DFT results

- Au2RhLu (P4/mmm, #123): PET-OMat-S (machine-learned potential) formation enthalpy -0.76 eV per atom
- ordered K0.4Na0.6H (C2/m, #12): HSE06 formation enthalpy -0.21 eV per atom
- CuPtMg4Ge2 (P-6m2, #187): BEEF-vdW formation enthalpy -0.26 eV per atom
- GaZrCa (P4/nmm, #129): vdW-DF3-opt2 formation enthalpy -0.33 eV per atom
- BiSF (Pnma, #62): rVV10 formation enthalpy -1.43 eV per atom
- GaLaO2S (P4mm, #99): rVV10 formation enthalpy -2.40 eV per atom
- AgAu5Zn4 (C2/m): LDA (remark: doubtful: it includes the strain energy of another functional's geometry) formation enthalpy -0.17 eV per atom
- CdHg3Te3Se (Cm): MS2 (remark: doubtful: it includes the strain energy of another functional's geometry) formation enthalpy -0.23 eV per atom
- ScNaS2O8 (P-3m1, #164): GGA-PBEsol formation enthalpy -2.10 eV per atom
- PbMg4S3Se2 (C2/m): PBEsol+D3(BJ) (remark: doubtful: it includes the strain energy of another functional's geometry) formation enthalpy -1.26 eV per atom
- VMo2Si6 (C222, #21): LDA (remark: doubtful: it includes the strain energy of another functional's geometry) formation enthalpy -0.57 eV per atom
- In2Ga2STe3 (P3m1): r2SCAN+D3(BJ) formation enthalpy -0.49 eV per atom